Computed values

Compound	Symmetry	Case	Functional	Result
monoclinic Ti5HfCN5	Cm, No. 8	[100] axis strained by +1%, remaining dimensions unchanged	DFT (PBE)	mean distance to the nearest neighbour 2.120 Å; shortest distance from Hf to its first shell of neighbours 2.197 Å; longest distance from Hf to its first shell of neighbours 2.229 Å
TaVO5	P21/m	+2% biaxial strain in the (100) plane, other dimensions held	DFT (PBE)	mean distance to the nearest neighbour 1.820 Å; shortest distance from V to its first shell of neighbours 1.605 Å; longest distance from V to its first shell of neighbours 2.038 Å